Simulation summary

zincblende Si0.5Ge0.5, Si_i center, an ordered alloy, charge -1, spin 1/2, about C1 symmetry, nucleus: Ge with 2 Ge at 2.39 to 2.59 Å and 2 Si at 2.53 to 2.55 Å, part of the defect and with the most spin | DD-PBE0 on HSE06 geometries (remark: the state is in doubt; probably depends on the cell's size) | net spin on the atom (in its Voronoi cell) 0.128 electrons